First-principles data

Task: estimate the harmonic transition-state theory on r2SCAN+rVV10//rev-vdW-DF2 result for the reaction Ti(CH3CH(CH3)O)(NH2)* → Ti(CH3CH(CH3)O)* + NH2* on N/Ti-terminated TiN(100) (remark: the same calculation in rev-vdW-DF2 missed its lab check on barriers).
Answer: decadic logarithm of the forward rate coefficient in s⁻¹ at 200 °C -9.4, decadic logarithm of the forward rate coefficient in s⁻¹ at 300 °C -5.5, decadic logarithm of the forward rate coefficient in s⁻¹ at 400 °C -2.8 and log₁₀(k_−1/s⁻¹), reverse step, per site with θ = 1 for each reacting adsorbate, T = 300 °C 10.4

Q: What does HSE06 on r2SCAN geometries (VASP) give for Ti replacing Ga at the coherent twin interface with (111) twin plane in GaP (F-43m) (ortho-twin, in the +1 charge state) (remark: not checked against measurements; uncertain by about 0.005 eV from the potential step across the fault)?
A: The dopant segregation energy at the site closest to the fault plane, taken from the side of the polar fault with the lower dopant energy, negative values meaning segregation is favored is -0.043 eV.

Task: estimate the r2SCAN+rVV10 result for the reaction O-H* + PCl3 → O-PCl2* + HCl on dried amorphous SiO2 surface exposing strained Si sites (free OH density 1.4 nm⁻²) (1.45 nm² supercell) (remark: not checked against measurements; one patch of a glass that a learned potential made; the slab has a lower form).
Answer: E(adsorbed products) − E(separated reactants) -0.63 eV, reaction energy between isolated reactants and isolated products -0.42 eV and gaseous product desorption energy 0.21 eV

Q: What does one-shot HSE06 on r2SCAN+rVV10 orbitals and geometries give for bulk polar orthorhombic (Pca21) HfO2 (remark: not checked against measurements)?
A: The energy difference E − E_m (m: bulk monoclinic P21/c phase) is 71.9 meV per cation.

Q: What does PBE0-D3(BJ)//ωB97X-D3(BJ) give for the gas-phase dissociative electron attachment e⁻ + MoCp(CO)2 → MoCp(CO)⁻ + CO (remark: not checked against measurements; a ground state's spin is unsure)?
A: The thermodynamic threshold energy at 0 K is 1.44 eV.

Task: estimate the transition-state theory on rev-vdW-DF2//r2SCAN+rVV10 result for tricarbonyl(trimethylenemethane)ruthenium adsorbed on a full inhibitor layer of butanethiol (bound by BuSH + OH* → C4H9S* + H2O; 5.2 per nm²), less one molecule per cell, on amorphous InGaZnO4 with 6.9×10¹⁴ OH/cm² (lateral cell area 1.16 nm², under 10 Pa of gas) (remark: not checked against measurements; one patch of a glass that a learned potential made; the slab has a lower form; with estimated vibrations).
Answer: log₁₀ of the equilibrium fractional surface coverage of the undissociated molecule at 250 °C, reactions excluded -10.5

Task: estimate the PBEsol on r2SCAN geometries result for copper interstitial in amorphous La2O3 (charge state +1, averaged over cells) (remark: not checked against measurements; a learned potential made the glass; a lower path may be missing).
Answer: activation barrier for moving 10 Å from the ground-state site 2.25 eV

Task: estimate the DFT-r2SCAN result for a Ga atom (bonded to 4 O; 2.74 Å from the defect) at interstitial H (charge -1; as a hydroxyl; nearest metals Zn at 2.3 Å, Zn at 2.3 Å, Zn at 2.5 Å, In at 2.6 Å and Ga at 2.7 Å) in non-crystalline In–Ga–Zn oxide with [In]:[Ga]:[Zn] = 5:1:6 (remark: not checked against measurements; a learned potential made the glass; it may ionize in a larger cell; metals trap two of the electrons, and in HSE06 such forms are almost never as stable as charge +1; includes a lasting rearrangement of the glass; without the cell's charged background, about 0.2 eV higher per unit of positive charge; with the core hole its sign may differ).
Answer: Ga 1s BE shift (initial state only) vs. mean Ga BE of the defect-free film -0.28 eV and initial-state Ga 1s core-level binding energy shift relative to the same atom in the defect-free structure -0.12 eV

Q: What does PBE0-D3(BJ)/SMD//B3LYP-D4 give for the B–O bond-breaking reaction between the borosilicate glass model cluster [B(OH)3-OSiH3]⁻ and HF2⁻ in aqueous medium (3 more waters included explicitly, 1 mol dm⁻³ etchant, proceeds dissociatively) (remark: this method missed its lab check; continuum solvation is poor at so high a charge)?
A: The Δ‡G at 25 °C (greatest increase from the reactants or any preceding local minimum) is 41.2 kJ mol⁻¹ and the common logarithm of the transition-state theory (TST) rate per bond per second in 1 molar etchant at 25 °C is 5.6.

Task: estimate the B2GP-PLYP-D3(BJ)//ωB97X-D3(BJ) result for the gas-phase DEA reaction SnFBr2 + e⁻ → SnBr2 + F⁻ (remark: not checked against measurements).
Answer: thermodynamic threshold energy at 0 K -0.47 eV

Task: estimate the rev-vdW-DF2 result for CHF3 adsorbed on a bare NiSi(010) slab, Pnma convention with the shortest lattice constant along b (intact molecule, surface coverage 0.89 nm^-2) (remark: not checked against measurements; the thin slab distorts; the surface is metastable, as it has a lower form).
Answer: adsorption energy (negative if bound) -0.17 eV

Q: What does DFT-HSE06 give for a Ga vacancy near the interface of Al2O3 on GaN(0001) (1.6 Å into the GaN from interface 2, the N face, (000-1), of GaN against Al2O3, at a site bonded to 4 N, Fermi level at the VBM of GaN, against α-Ga) (remark: one site in one model; the defect moves or rebonds away from this site; not converged with the cell's size; a hybrid's energy for a metal is a doubtful reference; not checked against measurements)?
A: The formation energy of the defect with charge q = +4 is 2.96 eV.

Q: What does PBE0-D3(BJ)/SMD//B3LYP-D4 give for aqueous-phase rupture of the Si–O linkage by the HF2⁻ ion in hafnium silicate modeled as the cluster Si(OH)3-OHf(OH)3 (1 M etchant, 3 more waters treated explicitly, associative channel) (remark: this method missed its lab check; the metal has fewer neighbors than in many solids, so may react far more easily than its film; the metal may hold too few waters; forms with a further bridge, which can be much lower, were left out)?
A: The Δ‡G at 25 °C (greatest increase from the reactants or any preceding local minimum) is 62.1 kJ mol⁻¹ and the common logarithm of the transition-state theory (TST) rate per bond per second in 1 molar etchant at 25 °C is 1.9.

Task: estimate the harmonic transition-state theory on optB88-vdW//rev-vdW-DF2 result for CH3CH(CH3)NCH2* → CH3CH(CH3)NCH* + H* on the Si-terminated CoSi2(111) surface (remark: the same calculation in rev-vdW-DF2 missed its lab check on barriers).
Answer: decadic logarithm of the forward rate coefficient in s⁻¹ at 200 °C 7.5, decadic logarithm of the forward rate coefficient in s⁻¹ at 300 °C 8.6, decadic logarithm of the forward rate coefficient in s⁻¹ at 400 °C 9.3, log₁₀(k_−1/s⁻¹), reverse step, per site with θ = 1 for each reacting adsorbate, T = 300 °C 5.8 and base-10 logarithm of the reactive sticking coefficient at 300 °C 0.0

Q: What does rev-vdW-DF2 give for the band of the Ge-H stretch of GeH bonded to two Ge and Si (one mode per cell) at the reacting site before the step Si-H* + Hf(NMe2)4 → Si-Hf(NMe2)3* + HNMe2 on H-passivated Si0.5Ge0.5(100)-2×1 surface with one H atom per dimer atom (cell area 1.2 nm²) (remark: one random arrangement of the alloy)?
A: The ν̃_harm is 1969 1/cm.

Task: estimate the DD-PBE0 result for interstitial O in amorphous In-Ga-Zn oxide (In:Ga:Zn = 5:1:3) (at a site where it rests at charge 0 as a peroxide ion, with O bonded to Ga at 2.03 Å, Zn at 2.14 Å, In at 2.37 Å, and O bonded to Zn at 2.13 Å, Zn at 2.21 Å, In at 2.31 Å, Fermi level at the conduction band minimum, against ½O2) (remark: a learned potential made the glass; not checked against measurements, and a related check on crystals missed; a single hole may be bound too weakly; one site in one model).
Answer: formation energy at charge -1 -0.02 eV

Task: estimate the rev-vdW-DF2 result for the atomic F adsorbate on the W(110) slab (1.8 F/nm², most stable site).
Answer: maximum displacement of the host atoms 0.06 angstrom and strain energy in the host matrix 0.09 eV

Q: What does r2SCAN-D4//ωB97X-D3(BJ) give for the gas-phase dissociative electron attachment e⁻ + NiCl → Ni + Cl⁻ (remark: not checked against measurements; the double hybrid and the other functionals disagree; an electronic state is unsure)?
A: The thermodynamic threshold energy at 0 K is 0.23 eV.

Q: What does DFT-HSE06 give for a Tc-for-Mg substitution in periclase (MgO) (global-minimum configuration found for each charge state) (remark: the supercell may bias an open shell's anisotropy; not checked against measurements)?
A: The defect level E(+2/+1) − E_v, hydrostatic strain with ΔV/V₀ = -1.5% is 2.899 eV, the defect level E(+2/+1) − E_v, hydrostatic strain with ΔV/V₀ = +1.5% is 2.970 eV, the (+2/+1) transition level above the valence band maximum under -2% biaxial (001) in-plane strain, for the lowest-energy orientation is 2.816 eV, the (+2/+1) transition level above the valence band maximum under +2% biaxial (001) in-plane strain, for the lowest-energy orientation is 2.953 eV, the ε(+2/+1) − E_VBM for the lowest-energy orientation under [110] uniaxial stress at -1% strain is 2.883 eV and the ε(+2/+1) − E_VBM for the lowest-energy orientation under [110] uniaxial stress at +1% strain is 2.896 eV.

Task: estimate the r2SCAN-D4/SMD//B3LYP-D4 result for the aqueous cleavage of the Si-Si bond of SiH(OSiH3)(SiH3)-SiH3 (a cluster model of silicon's native oxide) by F⁻ (1 M etchant, 3 more waters treated explicitly, associative channel) (remark: this method missed its lab check).
Answer: ΔG(separated reactants → reactant complex) at 25 °C 20.3 kJ mol⁻¹, relative Gibbs energy of intermediate 1 (adduct, 25 °C, separated reactants = 0) 27.7 kJ mol⁻¹, relative Gibbs energy ΔG of INT2 (bond cleaved, incoming group bound to the central atom, 25 °C, separated reactants as zero) 60.9 kJ mol⁻¹, free energy of the third intermediate, with the bond cleaved and a new group attached to the centre, with respect to the isolated reactants at 25 °C 66.1 kJ mol⁻¹, Gibbs free energy change at 25 °C from the separated reactants to transition state 4 (H-transfer step) 59.8 kJ mol⁻¹ and free energy of the product complex with respect to the isolated reactants at 25 °C -59.6 kJ mol⁻¹

Q: What does r2SCAN+rVV10 give for the reaction O(surface) + 1/2 S2(g) → S(surface) + 1/2 O2(g) on initially bare wurtzite ZnO(10-10), after replacing 4.5 O per nm² by S (1.34 nm² cell) (remark: not checked against measurements)?
A: The cumulative average reaction energy up to this coverage, starting from zero is 0.62 eV.

Q: What does r2SCAN+rVV10 give for ZnCl2 on unpassivated, bare Cu(111) (coverage 1.14 per nm², reacted: split into ZnCl (on Cu) and Cl (on Cu), 1 Zn-Cl bond opened) (remark: this method missed its lab check; other products may be lower)?
A: The energy change on reactive adsorption of the gas-phase molecule (negative if exothermic) is -1.96 eV.

Q: What does ωB97M-V//ωB97X-D3(BJ) give for the gas-phase unimolecular decomposition of the C5F10O cation to (CF3)2CFC(O)CF2 + F⁺ (parent molecule: perfluoro(3-methyl-2-butanone)) (remark: not checked against measurements)?
A: The dissociation energy D_0 is 11.03 eV.

Task: estimate the ωB97M-V/C-PCM//B3LYP-D4 result for the transformation of HF plus Si(OH)2(OSiH3)(CH2CH2CF3) into SiH3(OH) plus SiF(OH)2(CH2CH2CF3) under aqueous conditions (1 M undissociated species in pure water, implicit solvent only) (remark: checked against only a few measurements).
Answer: Gibbs free energy of reaction at 25 °C -27.0 kJ mol⁻¹

Q: What does transition-state theory on r2SCAN+rVV10 give for one CH4 molecule in porous organosilicate glass (SiCOH) with two methyl groups to three Si (modelled as Si27C18O45H54) (at one cell's bottleneck, centred 2.79 Å from the nearest atom of the undisturbed glass, closest contact H to H 2.40 Å) (remark: not checked against measurements; the glass is a bond-switching model; what the saddle joins is unconfirmed; one of the path's saddles is unconfirmed, so the barrier may be too low; a lower path may be missing; the top is approximate, as no saddle converged; uncertain by an order of magnitude or more; a real film may be far more permeable)?
A: The log₁₀[P/(mol m⁻¹ s⁻¹ Pa⁻¹)] (that cell, dilute gas, 25 °C) is -12.1, the log₁₀[P/(mol m⁻¹ s⁻¹ Pa⁻¹)] (that cell, dilute gas, 200 °C) is -12.6 and the log₁₀[P/(mol m⁻¹ s⁻¹ Pa⁻¹)] (that cell, dilute gas, 400 °C) is -12.7.

Task: estimate the LAK ΔSCF on r2SCAN geometries result for a Zn atom (neighbours O at 1.91, 1.97 and 2.08 Å; H at 1.61 Å; nearest metal Zn at 3.03 Å; 1.61 Å from the defect) at an O vacancy holding one H (charge -1; as H on metal; the missing O was bonded to 2 In and 1 Zn; nearest metals Zn at 1.8 Å, In at 2.1 Å, In at 2.3 Å, In at 3.3 Å and In at 3.4 Å) in non-crystalline In–Ga–Zn oxide with [In]:[Ga]:[Zn] = 2:1:3 (remark: not checked against measurements; a learned potential made the glass; metals trap two of the electrons, and in HSE06 such forms are almost never as stable as charge +1; includes a lasting rearrangement of the glass; without the cell's charged background, about 0.2 eV higher per unit of positive charge).
Answer: Zn 2p chemical shift in binding energy, referenced to the average of all Zn sites in the defect-free film 0.40 eV

Task: estimate the r2SCAN ΔSCF result for a vacancy on the Ge sublattice in quartz-type GeO2 (charge -4, atom: O with 2 Ge at 1.75 to 1.92 Å, part of the defect) (remark: such values missed their lab check).
Answer: ΔE_B(O 1s) due to final-state effects (vs. the pristine host) -0.22 eV

Task: estimate the harmonic transition-state theory on rev-vdW-DF2 result for the elementary step MoO2* → MoO* + O* on O-covered Mo(110) with 10.7 preadsorbed O atoms per nm² (surface cell area 1.12 nm²) (remark: this method missed its lab check on clean surfaces' barriers; the layer rearranges into a higher form than its reference, and a lower one may exist; an adsorbed state may be short-lived; the layer has a lower arrangement that the search missed; the barrier may be too high, as the path starts above the reactants' lowest state; the saddle has no imaginary mode on a rigid slab; the barrier may be too low, as DFT didn't follow the whole path).
Answer: log₁₀(k_−1/s⁻¹), reverse step, per site with θ = 1 for each reacting adsorbate, T = 300 °C -0.7

Q: What does r2SCAN with HSE06 band edges give for an As-for-B substitution in cubic BP (remark: such peaks were too low in GaN)?
A: The peak photon energy emitted if electron capture by the +2 charge state is radiative is 0.89 eV.

Q: What does ωB97X-D3(BJ) give for gaseous GeCl3(NHMe) (name: trichloro(methylamino)germane)?
A: The widest Cl–Ge–N angle is 114 °.

Q: What does r2SCAN-D4//ωB97X-D3(BJ) give for gaseous CF3CF2CHF2 (name: 1,1,1,2,2,3,3-heptafluoropropane)?
A: The AIE is 11.30 eV.

Task: estimate the B2GP-PLYP-D3(BJ)//ωB97X-D3(BJ) result for the gas-phase dissociative ionization e⁻ + Mn(MeCp)(CO) → Mn(CO)⁺ + MeCp + 2 e⁻ (remark: not checked against measurements; spin-contaminated).
Answer: thermodynamic threshold energy at 0 K 9.41 eV